C10H16BrCuN4Se2 (space group C2/c)
functional: r²SCAN+rVV10 shifted to the HSE06 gap
long-wavelength limit of the optical refractive index n_∞: 1.82
clamped-ion dielectric permittivity ε(∞): 3.30
real part of the complex refractive index at 589 nm: 1.87
long-wavelength Δn: 0.255
birefringence at a wavelength of 589 nm: 0.296
Abbe no.: 22

Ac2MgFeO6 (space group C2/m)
functional: r²SCAN+U shifted to the HSE06 gap
long-wavelength limit of the optical refractive index n_∞: 2.33
clamped-ion dielectric permittivity ε(∞): 5.45
real part of the complex refractive index at 589 nm: 2.57
long-wavelength Δn: 0.197
birefringence at a wavelength of 589 nm: 1.160
absorption threshold for vertical transitions at α = 1 μm⁻¹: 1.76 eV

K2Np(BO3)2 (space group R-3m)
functional: r²SCAN shifted to the HSE06 gap
long-wavelength limit of the optical refractive index n_∞: 1.70
clamped-ion dielectric permittivity ε(∞): 2.89
real part of the complex refractive index at 589 nm: 1.72
long-wavelength Δn: 0.079
birefringence at a wavelength of 589 nm: 0.085
Abbe no.: 48

AmS2O9 (space group P-1)
functional: r²SCAN shifted to the HSE06 gap
long-wavelength limit of the optical refractive index n_∞: 1.77
clamped-ion dielectric permittivity ε(∞): 3.12
real part of the complex refractive index at 589 nm: 1.83
long-wavelength Δn: 0.182
birefringence at a wavelength of 589 nm: 0.161
Abbe no.: 10

RbTlAu2I4 (space group I222)
functional: r²SCAN shifted to the HSE06 gap + spin-orbit coupling
long-wavelength limit of the optical refractive index n_∞: 2.29
clamped-ion dielectric permittivity ε(∞): 5.23
real part of the complex refractive index at 589 nm: 2.46
long-wavelength Δn: 0.232
birefringence at a wavelength of 589 nm: 0.264
Abbe no.: 8.8

Ca5Cu2Ir2O12 (space group P1)
functional: r²SCAN shifted to the HSE06 gap
long-wavelength limit of the optical refractive index n_∞: 2.33
clamped-ion dielectric permittivity ε(∞): 5.41
real part of the complex refractive index at 589 nm: 2.92
long-wavelength Δn: 0.290
birefringence at a wavelength of 589 nm: 0.806
absorption threshold for vertical transitions at α = 1 μm⁻¹: 1.70 eV

AgNb13O33 (space group C2)
functional: r²SCAN shifted to the HSE06 gap
long-wavelength limit of the optical refractive index n_∞: 2.15
clamped-ion dielectric permittivity ε(∞): 4.63
real part of the complex refractive index at 589 nm: 2.22
long-wavelength Δn: 0.072
birefringence at a wavelength of 589 nm: 0.085
Abbe no.: 22

C5H3BrOS (space group P2_1/c)
functional: r²SCAN+rVV10 shifted to the HSE06 gap
long-wavelength limit of the optical refractive index n_∞: 1.92
clamped-ion dielectric permittivity ε(∞): 3.67
real part of the complex refractive index at 589 nm: 2.00
long-wavelength Δn: 0.365
birefringence at a wavelength of 589 nm: 0.422
Abbe no.: 14

K2AcBiTe4 (space group P2/m)
functional: r²SCAN shifted to the HSE06 gap + spin-orbit coupling
long-wavelength limit of the optical refractive index n_∞: 2.88
clamped-ion dielectric permittivity ε(∞): 8.32
real part of the complex refractive index at 589 nm: 3.81
long-wavelength Δn: 0.353
birefringence at a wavelength of 589 nm: 0.942
absorption threshold for vertical transitions at α = 1 μm⁻¹: 1.67 eV

InGa2F9 (space group P321)
functional: r²SCAN shifted to the HSE06 gap
long-wavelength limit of the optical refractive index n_∞: 1.46
clamped-ion dielectric permittivity ε(∞): 2.13
real part of the complex refractive index at 589 nm: 1.47
long-wavelength Δn: 0.011
birefringence at a wavelength of 589 nm: 0.012
Abbe no.: 86

ZnBeSe2 (space group R3m)
functional: r²SCAN shifted to the HSE06 gap
long-wavelength limit of the optical refractive index n_∞: 2.40
clamped-ion dielectric permittivity ε(∞): 5.77
real part of the complex refractive index at 589 nm: 2.51
long-wavelength Δn: 0.032
birefringence at a wavelength of 589 nm: 0.036
Abbe no.: 18

KBi3O4Br2 (space group Amm2)
functional: r²SCAN shifted to the HSE06 gap + spin-orbit coupling
long-wavelength limit of the optical refractive index n_∞: 2.23
clamped-ion dielectric permittivity ε(∞): 4.98
real part of the complex refractive index at 589 nm: 2.34
long-wavelength Δn: 0.181
birefringence at a wavelength of 589 nm: 0.217
Abbe no.: 14

LaCoN3 (space group P-1)
functional: r²SCAN shifted to the HSE06 gap
long-wavelength limit of the optical refractive index n_∞: 3.66
clamped-ion dielectric permittivity ε(∞): 13.4
real part of the complex refractive index at 589 nm: 4.20
long-wavelength Δn: 1.917
birefringence at a wavelength of 589 nm: 2.891
absorption threshold for vertical transitions at α = 1 μm⁻¹: 1.19 eV

C20H18Fe3N4O18 (space group P-1)
functional: r²SCAN+rVV10 shifted to the HSE06 gap
long-wavelength limit of the optical refractive index n_∞: 2.04
clamped-ion dielectric permittivity ε(∞): 4.16
long-wavelength Δn: 0.625
birefringence at a wavelength of 589 nm: 2.013
absorption threshold for vertical transitions at α = 1 μm⁻¹: 1.77 eV
calculated E_onset − E_g: 0.01 eV

Sr4SnTe5 (space group I4)
functional: r²SCAN+rVV10 shifted to the HSE06 gap
long-wavelength limit of the optical refractive index n_∞: 2.68
clamped-ion dielectric permittivity ε(∞): 7.20
real part of the complex refractive index at 589 nm: 3.39
long-wavelength Δn: 0.130
birefringence at a wavelength of 589 nm: 1.178
absorption threshold for vertical transitions at α = 1 μm⁻¹: 2.22 eV

VN3S2Br2 (space group P-1)
functional: r²SCAN+rVV10 shifted to the HSE06 gap
long-wavelength limit of the optical refractive index n_∞: 2.45
clamped-ion dielectric permittivity ε(∞): 5.98
real part of the complex refractive index at 589 nm: 2.65
long-wavelength Δn: 0.470
birefringence at a wavelength of 589 nm: 0.653
absorption threshold for vertical transitions at α = 1 μm⁻¹: 1.64 eV

Na4TlY3O8 (space group R-3m)
functional: r²SCAN shifted to the HSE06 gap
long-wavelength limit of the optical refractive index n_∞: 1.91
clamped-ion dielectric permittivity ε(∞): 3.63
real part of the complex refractive index at 589 nm: 1.96
long-wavelength Δn: 0.110
birefringence at a wavelength of 589 nm: 0.126
Abbe no.: 20

KTlNpCl6 (space group P-31c)
functional: r²SCAN+rVV10 shifted to the HSE06 gap
long-wavelength limit of the optical refractive index n_∞: 1.74
clamped-ion dielectric permittivity ε(∞): 3.04
real part of the complex refractive index at 589 nm: 1.78
long-wavelength Δn: 0.028
birefringence at a wavelength of 589 nm: 0.030
Abbe no.: 25

K2IrAgH6 (space group P-3m1)
functional: r²SCAN shifted to the HSE06 gap
long-wavelength limit of the optical refractive index n_∞: 1.87
clamped-ion dielectric permittivity ε(∞): 3.50
real part of the complex refractive index at 589 nm: 1.93
long-wavelength Δn: 0.209
birefringence at a wavelength of 589 nm: 0.252
Abbe no.: 21

Rb2SnCl2F2 (space group I4/mmm)
functional: r²SCAN+rVV10 shifted to the HSE06 gap
long-wavelength limit of the optical refractive index n_∞: 1.78
clamped-ion dielectric permittivity ε(∞): 3.17
real part of the complex refractive index at 589 nm: 1.85
long-wavelength Δn: 0.108
birefringence at a wavelength of 589 nm: 0.106
Abbe no.: 13

LiTlZnBr4 (space group P21/m)
functional: r²SCAN+rVV10 shifted to the HSE06 gap
long-wavelength limit of the optical refractive index n_∞: 1.94
clamped-ion dielectric permittivity ε(∞): 3.78
real part of the complex refractive index at 589 nm: 2.00
long-wavelength Δn: 0.074
birefringence at a wavelength of 589 nm: 0.085
Abbe no.: 25

C15H19CoO (space group P-1)
functional: r²SCAN+rVV10 shifted to the HSE06 gap
long-wavelength limit of the optical refractive index n_∞: 1.79
clamped-ion dielectric permittivity ε(∞): 3.19
real part of the complex refractive index at 589 nm: 1.84
long-wavelength Δn: 0.185
birefringence at a wavelength of 589 nm: 0.251
Abbe no.: 19

Cs3TmAc2Se6 (space group C2/m)
functional: r²SCAN+rVV10 shifted to the HSE06 gap
long-wavelength limit of the optical refractive index n_∞: 2.20
clamped-ion dielectric permittivity ε(∞): 4.82
real part of the complex refractive index at 589 nm: 2.32
long-wavelength Δn: 0.069
birefringence at a wavelength of 589 nm: 0.093
Abbe no.: 12

BaAcNpN4 (space group I4mm)
functional: r²SCAN shifted to the HSE06 gap
long-wavelength limit of the optical refractive index n_∞: 2.94
clamped-ion dielectric permittivity ε(∞): 8.62
real part of the complex refractive index at 589 nm: 3.52
long-wavelength Δn: 0.024
birefringence at a wavelength of 589 nm: 0.396
absorption threshold for vertical transitions at α = 1 μm⁻¹: 1.70 eV

AgC2N3 (space group Pnma)
functional: r²SCAN+rVV10 shifted to the HSE06 gap
long-wavelength limit of the optical refractive index n_∞: 1.95
clamped-ion dielectric permittivity ε(∞): 3.79
real part of the complex refractive index at 589 nm: 2.00
long-wavelength Δn: 0.637
birefringence at a wavelength of 589 nm: 0.688
Abbe no.: 27

Tl2CdSiS4 (space group I-42m)
functional: r²SCAN+rVV10 shifted to the HSE06 gap
long-wavelength limit of the optical refractive index n_∞: 2.64
clamped-ion dielectric permittivity ε(∞): 6.98
real part of the complex refractive index at 589 nm: 2.91
long-wavelength Δn: 0.156
birefringence at a wavelength of 589 nm: 0.190
absorption threshold for vertical transitions at α = 1 μm⁻¹: 2.47 eV

Na2USn2S6 (space group C2/m)
functional: r²SCAN+rVV10 shifted to the HSE06 gap
long-wavelength limit of the optical refractive index n_∞: 2.87
clamped-ion dielectric permittivity ε(∞): 8.22
real part of the complex refractive index at 589 nm: 3.54
long-wavelength Δn: 0.711
birefringence at a wavelength of 589 nm: 1.467
absorption threshold for vertical transitions at α = 1 μm⁻¹: 1.77 eV

CaYbI4 (space group C2/m)
functional: r²SCAN shifted to the HSE06 gap + spin-orbit coupling
long-wavelength limit of the optical refractive index n_∞: 1.92
clamped-ion dielectric permittivity ε(∞): 3.68
real part of the complex refractive index at 589 nm: 2.01
long-wavelength Δn: 0.084
birefringence at a wavelength of 589 nm: 0.150
absorption threshold for vertical transitions at α = 1 μm⁻¹: 2.63 eV

In2SiTe6 (space group C2/c)
functional: r²SCAN+rVV10 shifted to the HSE06 gap
long-wavelength limit of the optical refractive index n_∞: 3.19
clamped-ion dielectric permittivity ε(∞): 10.2
real part of the complex refractive index at 589 nm: 3.84
long-wavelength Δn: 0.622
birefringence at a wavelength of 589 nm: 1.302
absorption threshold for vertical transitions at α = 1 μm⁻¹: 1.41 eV

Rb2Y2SnO6 (space group C2/m)
functional: r²SCAN shifted to the HSE06 gap
long-wavelength limit of the optical refractive index n_∞: 1.77
clamped-ion dielectric permittivity ε(∞): 3.14
real part of the complex refractive index at 589 nm: 1.80
long-wavelength Δn: 0.087
birefringence at a wavelength of 589 nm: 0.095
Abbe no.: 39

KSr2TiCl8 (space group P2/m)
functional: r²SCAN+U+rVV10 shifted to the HSE06 gap
long-wavelength limit of the optical refractive index n_∞: 1.69
clamped-ion dielectric permittivity ε(∞): 2.84
real part of the complex refractive index at 589 nm: 1.72
long-wavelength Δn: 0.039
birefringence at a wavelength of 589 nm: 0.043
Abbe no.: 32

Li2PuMo2O10 (space group P-1)
functional: r²SCAN shifted to the HSE06 gap
long-wavelength limit of the optical refractive index n_∞: 1.91
clamped-ion dielectric permittivity ε(∞): 3.64
real part of the complex refractive index at 589 nm: 1.95
long-wavelength Δn: 0.085
birefringence at a wavelength of 589 nm: 0.087
Abbe no.: 27